## one additional O atom incorporated in an amorphous Ti37Al27C36 matrix, multi-cell average, minimum-energy site
r2SCAN results
remark: a most stable site has a host atom moved to another place, and a lower one may have been missed; a learned potential made the glass
distance from O to the nearest host atom: 1.83 Å
coordination number of O: 3.3

## an extra O atom in amorphous Ta4N, mean over cells, at the most stable site
r2SCAN results
remark: a most stable site has a host atom moved to another place, and a lower one may have been missed; a learned potential made the glass
distance from O to the nearest host atom: 2.08 Å
coordination number of O: 4.7